First-principles data

Formula  System  Theory  Remark  Result
F/Si(100)-(2×1) (1 ML, one F per dimer atom)  Zr atom (in C8H24N4Zr; bonded to 4 N, and to 2 F of the surface) of reacted Zr(NMe2)4 (split into C4H12F2N2Zr (with F2 from the slab, with no bond to the surface) and 2 × C2H6N (on Si)), adsorbed at an areal density of 0.85/nm²  r2SCAN+rVV10  other products may be lower  shortest bond length Zr-N 2.05 Å; longest bond length Zr-N 2.72 Å; shortest bond length Zr-F (to the surface) 1.96 Å; longest bond length Zr-F (to the surface) 2.02 Å; height above the adsorbate-free surface's top heavy atom 1.6 Å
bare Ge(100), with buckled dimers (p(2×2))  Zr atom (bonded to 3 N and 5 C) of intact adsorbed ZrCp(NMe2)3, coverage 0.78 per nm²  r2SCAN+rVV10  -  shortest bond length Zr-N 2.00 Å; longest bond length Zr-N 2.29 Å; shortest bond length Zr-C 2.52 Å; longest bond length Zr-C 2.56 Å; height above the adsorbate-free surface's top heavy atom 2.4 Å